DFT results

Task: estimate the HSE result for Ge3C2 (space group Imm2, No. 44).
Answer: density of states within about 0.2 eV of the Fermi level 0.028 states/eV per atom

Task: estimate the r²SCAN result for ZrPt8 (space group I4/mmm, No. 139).
Answer: density of states within about 0.2 eV of the Fermi level 0.885 states/eV per atom